{"formula": "CdCrF6", "sg": "R-3, #148", "xc": "PBEsol+U", "maximum local spin moment [Bohr magnetons]": 2.031}
{"formula": "La2FeSnO6", "sg": "R-3, #148", "xc": "PBEsol", "remark": "not the ground state", "maximum local spin moment [Bohr magnetons]": 3.417}
{"formula": "HgRhF6", "sg": "R-3, #148", "xc": "LDA", "maximum local spin moment [Bohr magnetons]": 0.624}
{"formula": "CsMoO3", "sg": "P2_1/m, #11", "case": "(001) surface plane, 14.2 Å film", "xc": "BLYP", "maximum local spin moment [Bohr magnetons]": 0.833}
{"formula": "barium holmium tantalate (Ba2HoTaO6)", "sg": "Fm-3m, #225", "case": "(110) surface plane, 5.9 Å film", "xc": "MS1", "maximum local spin moment [Bohr magnetons]": 3.898}
{"formula": "CrPS3Te", "sg": "C2/m, #12", "case": "nanosheet, 2 layers", "xc": "HSE06", "maximum local spin moment [Bohr magnetons]": 2.997}
{"formula": "CuHgO2", "sg": "C2/m, #12", "xc": "r2SCAN", "maximum local spin moment [Bohr magnetons]": 0.636}
{"formula": "BiAt", "sg": "C2/m", "case": "Pb substituting for Bi (5-fold site), 1 in 12", "xc": "r2SCANh", "maximum local spin moment [Bohr magnetons]": 0.247}
{"formula": "CsNiC2N2Br", "sg": "I4/mmm, #139", "xc": "PBEsol+SOC", "maximum local spin moment [Bohr magnetons]": 1.434, "maximum magnitude of the site-projected orbital moment [Bohr magnetons]": 0.108}
{"formula": "K2UF6", "sg": "P-62m", "xc": "OFR2", "maximum local spin moment [Bohr magnetons]": 1.937}
{"formula": "SrFe2ZrO6", "sg": "Pmn21", "case": "(110) surface, 8.8 Å film", "xc": "r2SCAN", "remark": "not the ground state", "maximum local spin moment [Bohr magnetons]": 3.978}
{"formula": "Cs4CdFeF8", "sg": "Cmmm, #65", "xc": "r2SCAN", "maximum local spin moment [Bohr magnetons]": 3.526, "mixing enthalpy with respect to I4/mmm Cs2CdF4 and I4/mmm Cs2FeF4 [meV atom⁻¹]": -2.750}